Computed values

r2SCAN+rVV10 run on Na3LiTh2Se6 [C2/m, No. 12] finished: Th NQCC (absolute value) = 534 MHz, maximum thorium nuclear quadrupole resonance (NQR) frequency = 160 MHz